First-principles data

- Tl3CuAu2Cl9 in P-3m1: r2SCAN+rVV10 theoretical VBM–CBM gap 0.00 eV
- rhombohedral Ga7Se10 in R32, no. 155: r2SCAN+rVV10 mean Bader basin volume V_Bader of Ga 14.5 Å^3, mean Bader basin volume V_Bader of Se 32.4 Å^3
- monoclinic Na3Zn2RuO6 in C2/m, no. 12: DFT-r2SCAN electron effective mass 3.30 mₑ
- tetragonal MgGa2SiAs4 in I-42m, no. 121: GW (G0W0 from r2SCAN) theoretical VBM–CBM gap 1.72 eV